Calculations on orthorhombic Pb₆WO₆(BO₃)₂ (space group Cmcm, No. 63) with r2SCAN+rVV10 yield a K_0 of 44 GPa.
Calculations on orthorhombic scandium digermanide (ScGe₂) (space group Cmcm, No. 63) with LDA yield a K_0 of 96 GPa.